First-principles data

- Ru3Al2B2 in No. 65, (100) facet, 6.0 Å thick: r²SCAN surface energy 2.71 J/m2
- KLiTlSb in No. 160, (11-20) facet, 4.7 Å thick: N12 (remark: doubtful: it includes the strain energy of another functional's geometry) surface energy 0.27 J/m2
- WCr2 in P63/mmc, (10-10) surface, 8.2 Å film: GGA-PBEsol surface energy 3.51 J/m2
- NpAs2 in No. 129, (100) facet, 9.8 Å thick: r²SCAN (remark: doubtful: it includes the strain energy of another functional's geometry) surface energy 1.23 J/m2
- W5Mo4 in No. 12, (100) facet, 9.4 Å thick: r²SCAN surface energy 4.07 J/m2
- CsAu2F7 in C2/c, (001) surface, 6.3 Å film: HSE surface energy 0.07 J/m2
- TaRh4Al5 in P4/mmm, (110) surface, 4.2 Å film: HSE (remark: doubtful: it includes the strain energy of another functional's geometry) surface energy 2.10 J/m2
- TaO in No. 221, (110) facet, 15.8 Å thick: HISS (remark: doubtful: it includes the strain energy of another functional's geometry) surface energy 3.09 J/m2
- GdPtSi in I41md, (110) surface, 7.2 Å film: r²SCAN (remark: doubtful: it includes the strain energy of another functional's geometry) surface energy 1.39 J/m2
- CaPtGe in No. 44, (100) facet, 10.8 Å thick: SCAN+rVV10 (remark: doubtful: it includes the strain energy of another functional's geometry) surface energy 1.38 J/m2
- PdCu2 in No. 139, (001) facet, 17.8 Å thick: DFT-LDA (remark: doubtful: it includes the strain energy of another functional's geometry) surface energy 2.10 J/m2
- LaPdNiGe2 in No. 129, (100) facet, 8.4 Å thick: SevenNet-l3i5 (machine-learned potential) surface energy 0.93 J/m2
- Zn3In in No. 63, (110) facet, 9.7 Å thick: DFT-LDA (remark: doubtful: it includes the strain energy of another functional's geometry) surface energy 0.77 J/m2
- Zr3IrGa5 in No. 189, (10-10) facet, 17.2 Å thick: GGA-PBEsol surface energy 1.65 J/m2
- MnFe2PtNi2 in No. 99, (110) facet, 5.6 Å thick: HISS (remark: not the ground state; doubtful: it includes the strain energy of another functional's geometry) surface energy 1.49 J/m2
- Pt2AuGa2 in No. 127, (100) facet, 14.8 Å thick: MS-B86bl (remark: doubtful: it includes the strain energy of another functional's geometry) surface energy 1.33 J/m2